Computed values

- Ca₂SrF₇ (Cm): DFT-r2SCAN shear modulus 36.1 GPa, Young's modulus 94.1 GPa, Poisson ratio 0.30, density 3.74 g/cm³, hydrostatic bulk modulus 78.6 GPa, universal anisotropy index 0.30
- AlZn₇Y₂ (P4̄m2): DFT-r2SCAN shear modulus 37.0 GPa, Young's modulus 97.0 GPa, Poisson ratio 0.31, density 6.19 g/cm³, hydrostatic bulk modulus 85.8 GPa, universal anisotropy index 0.87
- GeV₃O₉ (Cc): r²SCAN+U shear modulus 32.3 GPa, Young's modulus 80.0 GPa, Poisson ratio 0.24, density 3.24 g/cm³, hydrostatic bulk modulus 48.9 GPa, universal anisotropy index 0.89
- NbY₆O₁₂ (R3̄): DFT-r2SCAN shear modulus 77.4 GPa, Young's modulus 200 GPa, Poisson ratio 0.29, density 5.28 g/cm³, hydrostatic bulk modulus 162 GPa, universal anisotropy index 0.06